Compound & Symmetry & Theory & Average volume per atom [Å³ per atom] \\
\hline
ordered ZnS0.25Te0.75 & #215 & PET-OMat-S (machine-learned potential) & 27.1 \\